Computed values

According to transition-state theory on rev-vdW-DF2//r²SCAN+rVV10, trichloro(cyclopentadienyl)hafnium adsorbed on a full inhibitor layer of bis(dimethylamino)dimethylsilane (bound by SiMe2(NMe2)2 + H* → SiC4H12N* + C2H7N; 2.1 per nm²), less one molecule per cell, on amorphous SiO<sub>2</sub> with 4.1 OH/nm² (cell footprint 1.45 nm², gas pressure set to 10 Pa) (remark: not checked against measurements; one patch of a glass that a learned potential made; the reference layer relaxed to a lower form; the slab has a lower form; with estimated vibrations) has a log₁₀ of the equilibrium fractional surface coverage of the undissociated molecule at 250 °C, reactions excluded of -8.3. At the DFT (r2SCAN) level, an In atom (bonded to 6 O; to 5 O without the defect; 2.49 Å from the defect) at an O vacancy (charge +2; the missing O was bonded to 2 In and 2 Ga; nearest metals Ga at 2.0 Å, Ga at 2.3 Å, In at 2.5 Å, In at 2.5 Å and Ga at 3.0 Å) in non-crystalline InGaZnO<sub>4</sub> formed by cooling at 3 kelvin per picosecond (remark: such values missed their lab check, which had only other elements; a learned potential made the glass) shows a ¹¹⁵In nuclear quadrupole coupling constant (C_Q) of -220 MHz and a quadrupole asymmetry parameter η of 0.76. According to DFT (r2SCAN), a Ga atom (bonded to 4 O at 1.81 to 1.86 Å) in amorphous In-Ga-Zn oxide (In:Ga:Zn = 1:4:1) (defect-free, quenched sample 2) (remark: such values missed their lab check; a learned potential made the glass) has a ⁷¹Ga NMR quadrupolar coupling parameter C_Q of -10.1 MHz and a quadrupole asymmetry parameter η of 0.30. At the harmonic transition-state theory on rev-vdW-DF2 level, *CH<sub>3</sub>C(C)OH → *CH<sub>2</sub>C(C)OH + *H over Ir(211) (remark: this method missed its lab check on barriers) shows a log10 k<sub>f</sub>(200 °C) in s⁻¹ of 6.6, a log10 k<sub>f</sub>(300 °C) in s⁻¹ of 7.6, a log10 k<sub>f</sub>(400 °C) in s⁻¹ of 8.2 and a log10 of the reverse rate constant in s⁻¹ at 300 °C, per site at unit coverages of 3.5. At the transition-state theory on optB88-vdW//r²SCAN+rVV10 level, MoCl5 adsorbed on a full inhibitor layer of (dimethylamino)trimethylsilane (bound by SiMe3(NMe2) + H* → SiC3H9* + C2H7N; 2.5 per nm²) on amorphous HfO<sub>2</sub> with 6.7 OH/nm² (cell footprint 1.19 nm², gas pressure set to 10 Pa) (remark: not checked against measurements; one patch of a glass that a learned potential made; with estimated vibrations) shows a log₁₀ of the equilibrium fractional surface coverage of the undissociated molecule at 400 °C, reactions excluded of -6.7. According to DFT (r2SCAN), an interstitial oxygen atom (O<sub>i</sub>) in tetragonal NbAl<sub>3</sub> (I4/mmm, tetragonal) (p(H<sub>2</sub>O) = p(H<sub>2</sub>) = 1 bar, assuming no compound formation) (remark: not checked against measurements) has a base-10 logarithm of the solid solubility of oxygen at 100 °C in atoms per matrix atom of -11.8, a base-10 logarithm of the solid solubility of oxygen at 400 °C in atoms per matrix atom of -7.4 and a base-10 logarithm of the solid solubility of oxygen at 800 °C in atoms per matrix atom of -5.2. At the optB88-vdW//r²SCAN+rVV10 level, the reaction Hf(NMe2)4 → C8H23HfN4* + H* (by C-H scission; Hf(NMe2)4 = tetrakis(dimethylamido)hafnium) at a full inhibitor layer of methanesulfonic acid (bound by MeSO3H → CH3SO3* + ½ H2; 5.7 per nm²), less one molecule per cell, on clean ruthenium (0001) surface (supercell area of 1.57 nm²) (remark: not checked against measurements; a product has no bond to the surface, and might desorb; the inhibitors move aside, over an unknown barrier) shows a reaction energy with the products still adsorbed, referenced to the separated reactants of -1.64 eV. According to LC-ωPBE-D3(BJ)/SMD//B3LYP-D4, the aqueous cleavage of the Si-O bond of Si((CH2)3NH2)(OH)2-OSiH3 (a cluster model of a low-k film or a silane's monolayer) by water (model with 3 extra explicit waters, reacting associatively in pure water) (remark: this method missed its lab check) has a G<sub>rel</sub> of the reactant complex (RC) at 25 °C, with the infinitely separated reactants set to zero of 6.9 kJ/mol, a first transition-state free energy referenced to the reactants at infinite separation (silicon–oxygen bond formation, 25 °C) of 70.5 kJ/mol, a relative Gibbs energy of intermediate 1 (adduct, 25 °C, separated reactants = 0) of 66.6 kJ/mol, a ΔG(separated reactants → adduct Int2) at 25 °C of 52.8 kJ/mol, a free energy at 25 °C of the third activated complex (cleavage of the Si-O bond) with the separated reactants taken as zero of 64.5 kJ/mol and a ΔG(separated reactants → product complex) at 25 °C of 14.3 kJ/mol. At the PBEsol (partly with r²SCAN force constants) + T-matrix and Boltzmann transport level, substitutional fluorine on the oxygen site (F<sub>O</sub>) in baddeleyite (ZrO<sub>2</sub>) (three-coordinate oxygen site, charge state +1, without electron-phonon scattering, orientationally averaged) (remark: the same calculation in r2SCAN missed its lab check on dopants that give free carriers; the defect's scattering is probably a little low; the host's anharmonic force constants fit less well than usual) shows a defect concentration for a 10% reduction in lattice thermal conductivity at 300 K of 3.8e+20 cm⁻³. According to transition-state theory on rev-vdW-DF2//r²SCAN+rVV10, the reaction [C2H4S2]H* + MoO2Cl2 → [C2H4S2]MoO2Cl* + HCl at a full inhibitor layer of 1,2-ethanedithiol (bound by ethanedithiol + NH2* → C2H5S2* + NH3; 3.4 per nm²), less one molecule per cell, on non-crystalline Si<sub>3</sub>N<sub>4</sub> with 4.3 surface NH<sub>2</sub> and 4.3 surface NH per square nanometer (cell footprint 1.16 nm², gas pressure set to 10 Pa) (remark: not checked against measurements; its edge-sharing tetrahedra may be unusually reactive; one patch of a glass that a learned potential made; the reference layer relaxed to a lower form; the slab has a lower form; with estimated vibrations) has an Arrhenius activation energy at 400 °C, relative to the adsorbed state of 0.92 eV, a base-10 logarithm of the unimolecular rate constant from the adsorbed state in s⁻¹ at 400 °C of 7.5, a log10 of the reverse rate constant in s⁻¹ at 400 °C of 10.8 and a decadic logarithm of the reaction probability per incident molecule at 400 °C of -6.4. According to r²SCAN+rVV10, the reaction FC6H4NH2 → C6H5FN* + H* (by C-H scission) on clean molybdenum (110) surface (supercell area of 1.12 nm²) (remark: this method missed its lab check on barriers) has an activation barrier relative to the adsorbed state of 0.93 eV and an apparent activation energy relative to the separated reactants of -2.35 eV. According to rev-vdW-DF2, W(NtBu)2(NMe2)2 adsorbed on TiN(111), with a full layer of O in the places of the next N (non-dissociative adsorption, θ = 0.68 nm⁻²) (remark: not checked against measurements; an idealized termination; a bond of the surface opens) has an adsorption energy (negative if bound) of -1.57 eV. According to r²SCAN+rVV10//rev-vdW-DF2, loss of one O atom from adsorbed HCO to the surface, forming CH* and O*, on Al-terminated Al<sub>3</sub>Ta(110) (remark: not checked against measurements) has an energy of reaction with all species adsorbed separately of -1.73 eV. At the ωB97M-V//ωB97X-D3(BJ) level, the gas-phase dissociation InMe(NH2)2⁻ → InMe(NH2) + NH2⁻ (remark: not checked against measurements) shows a dissociation energy (T = 0 K) of 2.77 eV. At the rev-vdW-DF2 level, SiH2N(CH3)2 adsorbed on Si-terminated ZrSi2(021) (axes c < a < b) (remark: this method missed its lab check) shows a ΔE<sub>f</sub> [CH<sub>4</sub>(g)/NH<sub>3</sub>(g)/SiH<sub>4</sub>(g)/H<sub>2</sub>(g) reference] of 0.26 eV. At the ωB97M-V//PBE0-D3(BJ) level, the gas-phase reaction HfCp2Br2 → HfCp2Br + Br (remark: not checked against measurements) shows a DH_298 (bond dissociation enthalpy) of 374.8 kJ/mol, a Gibbs free energy of reaction at 298 K and 1 bar of 332 kJ/mol, a Gibbs free energy of reaction at 500 K and 1 bar of 302 kJ/mol and a Gibbs free energy of reaction at 700 K and 1 bar of 273 kJ/mol. At the CCSD(T)//ωB97X-D3(BJ) level, the gas-phase ligand exchange SnCl4 + Si2H6 → SnHCl3 + SiH3SiH2Cl (remark: not checked against measurements; its basis overbinds saddles with such heavy atoms, so the barrier is probably too low) shows an enthalpy of activation at 298 K (singlet pathway, from separated reactants) of 131.6 kJ/mol. At the rev-vdW-DF2//r²SCAN+rVV10 level, the reaction CH3* + H* → CH4(g) (recombinative desorption) at two neighbouring atoms of a step's edge (Si-CH3 and Si-H) on otherwise H-covered Si(001)-2×1 with unrebonded SB steps (4.73 nm² cell) (remark: r2SCAN+rVV10 missed its lab check on barriers; a spin crossing wasn't calculated; a state with two lone dangling bonds may have a lower, spin-polarized form) shows an E<sub>a</sub> of 2.81 eV. At the r²SCAN+rVV10 level, a polar o-phase (Pca21) Hf<sub>0.5</sub>Zr<sub>0.5</sub>O<sub>2</sub> (101) film with 12 layers of metal ions and vacuum on both sides (c as the polar axis, Hf layers alternating with Zr layers, 37 Å² surface cell with 1 H⁺ bound to the negative side and 1 OH⁻ to the positive side) (remark: not checked against measurements) shows an in-plane surface stress τ in the direction of the 5.04 Å cell vector (positive in tension) of 0.77 N/m, a surface stress perpendicular to the 5.04 Å cell edge (tensile positive) of 5.63 N/m and an abs. shear surface stress (along the 5.04 Å cell axis) of 1.43 N/m. At the r²SCAN+rVV10//rev-vdW-DF2 level, the reaction CF3* → CF2* + F* on W(110) (remark: the same calculation in rev-vdW-DF2 missed its lab check; further bonds break past the saddle) shows an activation energy (E<sub>a</sub>) relative to the adsorbed reactant state of 0.07 eV.